Simulation summary

Task: estimate the r²SCANh result for GdZn6Sn5Sb2As9S [P1].
Answer: highest magnetic moment on any atom 7.03 Bohr magnetons and saturation magnetisation μ_0M_s 0.13 T

Q: What does r²SCAN+U give for Ti19V4O48 [Cm]?
A: The atomic volume is 10.5 Å^3/atom.

Task: estimate the DFT-r2SCAN result for Mn₃GaN [Pm-3m].
Answer: E(lowest collinear) − E(noncollinear) 44.2 meV per magnetic atom, noncollinear stabilization energy with the crystal structure held fixed 56.5 meV per magnetic atom, noncoplanar stabilization energy relative to the most stable coplanar or collinear spin configuration 0.0 meV per magnetic atom, energy gain of the lowest magnetic state found (collinear or noncollinear) over the trial's own order 72.9 meV per magnetic atom, angle between the nearest non-collinear spins 120 deg and net magnetic moment per magnetic atom with unconstrained spin directions 0.00 Bohr magnetons

Task: estimate the r²SCAN, against HSE06's band edges result for a Na substitutional on Ca in Ca₃B₂N₄ [I2₁3].
Answer: acceptor level position above E_v 1.48 eV and deepest defect energy level (above the VBM or below the CBM, whichever is closer) 1.48 eV

Task: estimate the DFT-HSE06 result for BaSi(PO₄)N [P3₂21].
Answer: calculated smallest valence-to-conduction band separation at the same k-point 5.17 eV

Task: estimate the r²SCAN+U result for LiNiVO₄ [Pnma].
Answer: highest magnetic moment on any atom 1.69 Bohr magnetons, saturation magnetisation μ_0M_s 0.00 T and lowest energy among non-FM spin configurations, referenced to FM -16 meV per magnetic atom

Task: estimate the r²SCAN+rVV10 result for CaZr₃N₄ [Pm-3m].
Answer: magnetization M 0.00 μB/atom

Task: estimate the RPBE result for BiRh₂Te₃ (0 1 0) [Pc].
Answer: DFT-RPBE adsorption energy E_ads of C 4.43 eV, CH₃ adsorption energy (RPBE) 0.97 eV and RPBE-calculated ΔE_ads(C) − ΔE_ads(CH₃) 3.46 eV

Q: What does DFT-r2SCAN give for Y₅Si₃ [I4/mcm]?
A: The ΔE_f is -0.72 eV per atom.

Task: estimate the RPBE result for Mn₃ScN₄ (1 0 0) [I4/mmm] (slab: large).
Answer: DFT-RPBE adsorption energy E_ads of H -0.12 eV

Q: What does DFT-HSE06 give for BaSr₂Mn₂O₆(SeO₃) [P2₁]?
A: The calculated energy gap is 3.89 eV.

Task: estimate the DFT-HSE06 result for S4O11 [P1].
Answer: calculated smallest valence-to-conduction band separation at the same k-point 4.47 eV

Q: What does DFT-r2SCAN give for MoC [Immm]?
A: The ΔE_f is -0.11 eV per atom.
When MoC (simple hexagonal, P-6m2) is measured, the formation enthalpy is -8.4 kJ/mol (298 K).

Task: estimate the DFT-r2SCAN result for YFeAl₂ [Cmcm].
Answer: density 4.47 g/cm^3, ΔE vs. competing phases 105 meV/atom, cohesion energy 4.32 eV per atom and DOS at the Fermi level 0.55 per eV per atom

Q: What does r²SCAN+rVV10 give for RbBi₂ [P6₃/mmc]?
A: The G-modulus is 11 GPa and the elastic modulus is 30 GPa.

Task: estimate the DFT-r2SCAN result for LaAlN₂ [P2₁/c].
Answer: magnetization M 0.00 μB/atom